DFT results

Compound  Symmetry  Method  Remark  ω_max(Γ) [cm^-1]
Li2Si6O13  C2, no. 5  r²SCAN+rVV10  without LO-TO splitting  1218